PBEsol+SOC run on MgPtNiIn (F-43m), +2% uniaxial strain along [111] finished: D(E) averaged from about 0.2 eV below to about 0.2 eV above EF = 0.521 states/eV per atom, average Fermi velocity = 6.437 10⁵ m/s